DFT results

Formula & Symmetry & System & measured & Method & Result \\
\hline
orthorhombic V4O9 & Pnma & - & - & r2SCAN meta-GGA & largest atomic moment 0.59 μB; magnetisation 0.16 T; size of the spin polarisation at Fermi level 100 %; lead of parallel spins over the best other order 4 meV per magnetic atom \\
cubic ZrRhAs & F-43m & - & - & r2SCAN meta-GGA & volume 18.7 Å³ per atom \\
tetragonal Cu3AsS4 & - & - & Cu3AsS4 (phase not stated): Young's modulus 132 GPa (298 K), shear modulus 47.5 GPa (298 K, ultrasound) & HSE06 hybrid DFT & Young's modulus 87.8 GPa; shear modulus 34 GPa; bulk modulus 74 GPa \\
hexagonal V4GaC3 & P6_3/mmc & (10-12)-oriented surface & - & r2SCAN meta-GGA & surface energy 2.27 J/m² \\
monoclinic GeSeS & P2_1/c & (100)-oriented surface & - & r2SCAN+rVV10 & ionization potential 6.27 eV \\
monoclinic BaCa(CO3)2 (barium calcium carbonate) & P2_1/m & - & - & HSE06 hybrid DFT & calculated least direct gap 6.76 eV \\
rhombohedral NaBeAsO4 & R3 & - & - & r2SCAN meta-GGA & net moment 0.00 μB per atom \\
rhombohedral Mg2RhCu3 & R-3m & (02-21)-oriented surface & - & r2SCAN meta-GGA & work function 4.07 eV \\
Mg2Sn2AsP3 & C2 & - & - & AFQMC on the volume (with the RPA's size correction) & bulk modulus by AFQMC 62.7 GPa; volume by AFQMC 25.25 Å³ per atom; correction by AFQMC to the volume -1.5 % \\
tetragonal Cu2CdBr4 & I-42m & - & - & AFQMC on cohesion (against r2SCAN+rVV10) & correction by AFQMC to the cohesive energy -0.10 eV per atom \\
face-centered cubic cobalt & - & (110)-oriented surface & Co (fcc, Fm-3m): work function 5 eV & r2SCAN meta-GGA & work function 4.55 eV \\
tetragonal Ca2PbSnTe4 & I-4m2 & - & - & HSE06 hybrid DFT & calculated least direct gap 1.35 eV; density 5.74 g/cm³; energy above competing phases 16 meV/atom \\
orthorhombic YPtCu & Pnma & (210)-oriented surface & - & r2SCAN meta-GGA & surface energy 1.23 J/m² \\
cubic antiperovskite Ba3AsN & - & - & - & AFQMC on the volume (against r2SCAN) & correction by AFQMC to the volume -0.2 % \\
Na2MgGeTe4 & I-42m & - & - & r2SCAN meta-GGA & bulk modulus 22 GPa \\
trigonal InSiTe3 & P-31m & carriers: electrons & - & a model fitted to full electron-phonon transport (PBEsol, on bands fitted to HSE06's, with spin-orbit coupling) & best power factor with electrons, as a mean over directions, by a model fitted to full matrix elements 18 μW/(cm K²) \\
tetragonal MgAl2GeN4 & I-42m & - & - & r2SCAN meta-GGA & calculated band gap 3.95 eV \\
monoclinic V2F7 & C2/c & - & - & r2SCAN+U & volume 14.3 Å³ per atom \\
monoclinic FeV2O6 & C2/c & - & - & r2SCAN+U & density 3.43 g/cm³; energy above competing phases 15 meV/atom \\
hexagonal Hf5CuSn3 & P6_3/mcm & - & - & DFT (PBEsol) & volume 19.9 Å³ per atom \\
rhombohedral Ti2NbMo2 & R-3m & - & - & PBEsol+DMFT at 600 K with a fixed double counting, paramagnetic & paramagnet's gap by DMFT 0.0 eV; mass enhancement by DMFT 1.10; electronic heat capacity coefficient γ by DMFT, per formula unit 17.6 mJ/(mol K²); largest instantaneous local moment along one axis by DMFT 1.74 μB; paramagnet's largest lasting local moment along one axis by DMFT 0.20 μB \\
rhombohedral Ba3Mn2O8 (barium manganate(V)) & R-3m & - & - & HSE06 hybrid DFT & net moment 0.00 μB per atom \\
MnS & P63/mmc & (10-11) surface & - & r2SCAN meta-GGA & surface energy 0.70 J/m² \\
orthorhombic FeAsO3 & Pnma & - & - & HSE06 hybrid DFT & largest atomic moment 4.02 μB; magnetisation 0.00 T; lead of parallel spins over the best other order -97 meV per magnetic atom \\
hexagonal Li4MgGe & P6/mmm & (11-24)-oriented surface & - & r2SCAN meta-GGA & surface energy 0.72 J/m² \\
NbRuSb half-Heusler & - & - & - & r2SCAN meta-GGA & bulk modulus 182 GPa \\
stannite Ag2CdGeSe4 & - & - & - & r2SCAN meta-GGA & net moment 0.00 μB per atom \\
tetragonal ScMg4Ni2 & I4/mmm & spin-paired calculation & - & r2SCAN meta-GGA & energy of formation 0.09 eV per atom \\
monoclinic La3Mg3Ni2 & C2/m & - & - & r2SCAN meta-GGA & net moment 0.00 μB per atom \\
monoclinic BiSb3S6 & P2_1/m & - & - & HSE06 hybrid DFT & calculated least direct gap 1.51 eV \\
trigonal Ga3SiCN3 & P3m1 & - & - & HSE06 hybrid DFT & calculated least direct gap 3.48 eV \\
rock-salt barium selenide & Fm-3m & - & smallest direct gap 3.66 eV (NaCl type, single crystal, 2 K, direct gap at X point) & HSE06 hybrid DFT & calculated least direct gap 3.04 eV \\